Calculated properties

Compound; Symmetry; Method; Result
Ca₂CrWO₆; P-1; r2SCAN+U; "C45 2.3 GPa; C46 3.1 GPa; C56 -5.3 GPa"
Ba₂₀Ta₈O₃₉; C2; r2SCAN; "C44 42.2 GPa; C55 56.4 GPa; C66 39.8 GPa; C15 3.2 GPa; C25 -0.2 GPa; C35 4.3 GPa"
Sc5Ti; Cmmm; r2SCAN; "C44 43.9 GPa; C55 41.4 GPa; C66 46.5 GPa"
Se; P3221; r2SCAN+rVV10; "C11 21.7 GPa; C12 8.8 GPa; C13 7.4 GPa; C33 81.7 GPa; C44 7.4 GPa; C14 -3.4 GPa"
MgIrPdZn; Pmmm; r2SCAN; "C11 220 GPa; C12 142 GPa; C13 124 GPa; C22 275 GPa; C23 85.3 GPa; C33 268 GPa"
CaCu₂SnS₄; I-42m; r2SCAN; "C11 85.9 GPa; C12 62.3 GPa; C13 56.1 GPa; C33 62.1 GPa; C44 18.6 GPa; C66 21.5 GPa"
Hf2Ta5Fe6; R-3m; r2SCAN; "C11 305 GPa; C12 93.2 GPa; C13 109 GPa; C33 282 GPa; C44 69.3 GPa; C14 -0.7 GPa"
Y₃Ga₄Si₂; C2/m; r2SCAN; "C11 166 GPa; C12 54.1 GPa; C13 37.7 GPa; C22 201 GPa; C23 55.6 GPa; C33 179 GPa"
VO₂ (vanadium dioxide); P-1; r2SCAN+U; "C11 184 GPa; C12 69.2 GPa; C13 75.3 GPa; C22 155 GPa; C23 43.8 GPa; C33 207 GPa"
TiNbPdAu; P4mm; r2SCAN; "C11 234 GPa; C12 163 GPa; C13 143 GPa; C33 244 GPa; C44 104 GPa; C66 103 GPa"
Ba4CaMg5; P4/mmm; r2SCAN; "C11 25.5 GPa; C12 13.8 GPa; C13 13.9 GPa; C33 27.3 GPa; C44 17.6 GPa; C66 19.9 GPa"
La4Sn5Si2; P2/m; r2SCAN; C46 5.7 GPa
Ag₂Te₂Se; P-1; r2SCAN+rVV10; "C11 39.2 GPa; C12 28.3 GPa; C13 21.6 GPa; C22 75.4 GPa; C23 37.2 GPa; C33 48.6 GPa"
Sc₆PdAl₅; Cmmm; r2SCAN; "C11 169 GPa; C12 9.1 GPa; C13 81.8 GPa; C22 170 GPa; C23 80.6 GPa; C33 92.1 GPa"
Fe₃(AsO₄)₂(O₂)₄; P1; r2SCAN+U; "C24 -12.4 GPa; C25 -6.7 GPa; C26 4.0 GPa; C34 -20.2 GPa; C35 -7.8 GPa; C36 0.1 GPa"
BaNp(PO₄)₂; C2/c; r2SCAN; C46 -13.7 GPa
ScCoGe; Pnma; r2SCAN; "C11 196 GPa; C12 45.8 GPa; C13 73.1 GPa; C22 234 GPa; C23 93.8 GPa; C33 198 GPa"
Ti₄AlCN₂; P6₃/mmc; r2SCAN; "C11 422 GPa; C12 85.0 GPa; C13 111 GPa; C33 380 GPa; C44 157 GPa"
Ni₆Ge₂Sb; P-62m; r2SCAN; "C11 281 GPa; C12 153 GPa; C13 138 GPa; C33 168 GPa; C44 63.9 GPa"
ZnInAlO₄; Cmcm; r2SCAN; "C44 81.1 GPa; C55 36.7 GPa; C66 56.5 GPa"
BiSc₂TaO₈; Cmmm; r2SCAN; "C44 77.5 GPa; C55 107 GPa; C66 36.4 GPa"
ScTi₂N; Cmmm; r2SCAN; "C11 212 GPa; C12 86.9 GPa; C13 63.8 GPa; C22 258 GPa; C23 39.1 GPa; C33 282 GPa"
antiperovskite MgCo₃C; -; r2SCAN; "C11 371 GPa; C12 88.6 GPa; C44 89.3 GPa"
Ca₂Mn₂O₅; Pbam; r2SCAN+U; "C44 82.5 GPa; C55 89.2 GPa; C66 91.6 GPa"